Computed values

Calculations on GeSc2SeTe3 (Imm2) with HSE06 hybrid DFT yield a computed direct band gap of 1.033 eV.
Calculations on beta-quartz GeO2 with DFT (PBEsol) (remark: doubtful) yield a computed direct band gap of 3.017 eV. As measured, GeO2 (rutile, P42/mnm) has a band gap of 4.68 eV.